First-principles data

crystal & case & method & remark & Bader charge of the reacting Pt atom at the transition state [e] & Bader charge of the reacting Mo atom at the transition state [e] & Bader charge of the reacting Cl atom at the transition state [e] \\
\hline
bare Pt(111) slab & reaction MoCl5 → MoCl4* + Cl* at a full inhibitor layer of butylphosphonic acid (bound by BuPO3H2 → PC4H10O3* + ½ H2; 4.8 per nm²), less one molecule per cell,, in-plane cell area 1.67 nm² & r2SCAN+rVV10 & the reference layer relaxed to a lower form & 0.04 & 2.00 & -0.49 \\